Calculated properties

Calculations on RbCN3O6 (P21/c, monoclinic) with r2SCAN meta-GGA yield a mean atomic volume of 13.4 A^3/atom.

With r2SCAN meta-GGA, we obtain for YScB4 (Immm, orthorhombic) a mean atomic volume of 11.2 A^3/atom.